| Crystal | Space group | Method | Static k value |
|---|---|---|---|
| TlCuMgTe$_{2}$ | I$\bar{4}$m2 | r2SCAN+rVV10 | 31.5 |
| LiUO$_{2}$(BO$_{3}$) | P1 | PBEsol | 11.2 |
| NaSc(SO4)2 | C2/m | r2SCAN+rVV10 | 7.6 |
| defect chalcopyrite mercury gallium telluride | - | r2SCAN+rVV10 | 13.8 |
| Ra2SrI6 | P-62m | r2SCAN+rVV10 | 9.7 |
| Hg$_{2}$GeSe$_{4}$ | I$\bar{4}$ | r2SCAN+rVV10 | 17.2 |
| Zr$_{2}$N$_{2}$Se | P6$_{3}$/mmc | r2SCAN | 22.9 |
| NaRaCoH$_{6}$ | F$\bar{4}$3m | r2SCAN | 10.6 |